## Ag3 Pd1 Sn2 Zr2 [Pn-3m]
SCAN results
remark: doubtful: it includes the strain energy of another functional's geometry
ΔE_mix vs. Fm-3m ZrPd2Sn and Fm-3m ZrAg2Sn: -10.04 meV/atom